formula, symmetry, system, functional, volume [Å³/atom]
Cs4F3Br, Pmmm, -, HSE, 34.0
Nb5Mo3, "P4/mmm, No. 123", at 5 GPa, GGA-PBEsol, 16.2
CuGaSi2O6, R3, at 5 GPa, GGA-PBEsol, 8.7
Ru2Ge, "P-62m, No. 189", -, GGA-PBEsol, 14.1